Simulation summary

formula; symmetry; case; method; remark; surface energy [J/m²]
titanium oxide (Ti6O); Cmmm; (010)-oriented surface, 12.2 Å thick film; WC; doubtful: it includes the strain energy of another functional's geometry; 2.88